r2SCAN+rVV10 predicts that TlTa₂S₄ (#44) has an energy of formation of -1.15 eV per atom.